First-principles data

In2AlAs3 in P63mc was studied in evGW0@r²SCAN, where its calculated smallest direct gap equals 1.108 eV.
SbF3 in Ama2 (at 2 GPa) was studied in MS1, where its calculated smallest direct gap equals 5.059 eV.